First-principles data

Crystal & Space group & System & Method & Remark & Result \\
\hline
trigonal As1 B4 N3 & No. 156 & (0001)-plane biaxial strain: +2.4%, cell clamped out of plane & PET-MAD-S 1.6 (machine-learned potential) & - & E(ε) − E(0) 13.35 meV/atom; direction-averaged in-plane stress σ$_{ip}$ (positive for tension) 11.58 GPa \\
tetragonal S1 Zr1 & No. 129 & biaxial ε$_{∥}$ = +1%, (001) plane & PET-MAD-S 1.6 (machine-learned potential) & - & E(ε) − E(0) 3.299 meV/atom; direction-averaged in-plane stress σ$_{ip}$ (positive for tension) 2.736 GPa \\
orthorhombic Au2 Cu1 Nb3 Zn6 & No. 65 & ε_[010] = -3.6%, uniaxial & r2SCAN meta-GGA & doubtful & E(ε) − E(0) 4.966 meV/atom \\
AlB2P3 & P3m1 & -0.75% uniaxial strain along [0001] & r2SCAN meta-GGA & - & E(ε) − E(0) 0.871 meV/atom; tension-positive uniaxial stress -2.470 GPa \\
monoclinic Al1 Cl6 In1 & No. 5 & biaxial ε$_{∥}$ = -0.5%, (001) plane & BEEF-vdW & - & E(ε) − E(0) 0.458 meV/atom; direction-averaged in-plane stress σ$_{ip}$ (positive for tension) -0.368 GPa \\
hexagonal Ag6 Ba1 Mg4 Sr1 & No. 191 & biaxial ε$_{∥}$ = +3%, (10$\bar{1}$0) plane & DFT (PBEsol) & doubtful & E(ε) − E(0) 12.26 meV/atom \\
β-Si$_{3}$N$_{4}$ & - & applied [0001]–[1$\bar{1}$00] shear of +3.38% & DFT-LDA & - & E(ε) − E(0) 3.576 meV/atom; shear stress 3.285 GPa \\
orthorhombic InVO$_{4}$ & - & (100)-plane biaxial strain: +1.5%, cell clamped out of plane & r2SCAN meta-GGA & - & E(ε) − E(0) 3.151 meV/atom; direction-averaged in-plane stress σ$_{ip}$ (positive for tension) 2.421 GPa \\
rhombohedral Ga1 In4 P2 Sb3 & No. 160 & biaxial ε$_{∥}$ = +2%, (0001) plane & TM & - & E(ε) − E(0) 7.277 meV/atom; direction-averaged in-plane stress σ$_{ip}$ (positive for tension) 2.032 GPa \\
A-type La$_{2}$O$_{3}$ & - & ε_[11$\bar{2}$0] = +3%, uniaxial & r2SCAN meta-GGA & - & E(ε) − E(0) 3.920 meV/atom; tension-positive uniaxial stress 2.561 GPa \\
tetragonal As1 Cl5 Fr2 & No. 107 & (001)-plane biaxial strain: +1.5%, cell clamped out of plane & r2SCAN+SOC & - & E(ε) − E(0) 1.089 meV/atom; direction-averaged in-plane stress σ$_{ip}$ (positive for tension) 0.304 GPa \\
rhombohedral In1 La1 Te2 & No. 160 & under uniaxial strain of +2% in the [11$\bar{2}$0] direction, other dimensions fixed & r2SCAN meta-GGA & - & E(ε) − E(0) 2.045 meV/atom; tension-positive uniaxial stress 0.840 GPa \\
cubic Be4 O1 Se3 & No. 215 & ε_[110] = -2%, uniaxial & PET-OMat-S (machine-learned potential) & - & E(ε) − E(0) 3.086 meV/atom; tension-positive uniaxial stress -3.427 GPa \\
trigonal Hf2 N2 S1 & No. 164 & ε_[0001] = +0.75%, uniaxial & r2SCAN meta-GGA & - & E(ε) − E(0) 0.576 meV/atom; tension-positive uniaxial stress 1.830 GPa \\
monoclinic Br1 C2 N2 Rb1 & No. 12 & (001)-plane biaxial strain: -2.25%, cell clamped out of plane & WC & doubtful & E(ε) − E(0) 1.894 meV/atom; direction-averaged in-plane stress σ$_{ip}$ (positive for tension) -0.360 GPa \\
rhombohedral Cl6 K3 Sc1 & No. 148 & ε_[0001] = +2.4%, uniaxial & DFT-LDA & - & E(ε) − E(0) 0.623 meV/atom; tension-positive uniaxial stress 0.378 GPa \\